{"formula": "BaLaCuTe3", "sg": "Pnma", "xc": "hybrid DFT (HSE06)", "calculated smallest direct gap [eV]": 1.41, "calculated band gap in the presence of spin-orbit coupling [eV]": 1.17}
{"formula": "LiPt5Cu3", "sg": "P-31m", "case": "(2-1-12) facet", "xc": "DFT (r2SCAN)", "surface energy γ [J/m2]": 1.63}
{"formula": "KFe11O17", "sg": "P63/mmc", "xc": "r2SCAN+U", "bulk modulus B_0 [GPa]": 128}
{"formula": "Hf15RuO32", "sg": "P1", "case": "no spin", "xc": "DFT (r2SCAN)", "E_f [eV per atom]": -3.60}
{"formula": "Hf9GaGe4", "sg": "I4/mcm", "case": "(103) facet", "xc": "DFT (r2SCAN)", "work function Φ [eV]": 3.86}
{"formula": "Hf2SiN4", "sg": "Fd-3m", "xc": "DFT-PBEsol", "shear modulus G [GPa]": 142, "tensile modulus [GPa]": 356}
{"formula": "SrCaBN2Cl", "sg": "P21/m", "xc": "DFT (r2SCAN)", "average volume per atom [Å^3/atom]": 19.1}
{"formula": "Cu2Ga2Si3P4S4", "sg": "P-4", "xc": "a search for surface states (r2SCAN)", "calculated total in-gap energy width of surface states [eV]": 0.00, "calculated energy by which filled surface states extend into the bandgap [eV]": 0.00, "calculated extent of unoccupied surface states into the band gap [eV]": 0.00}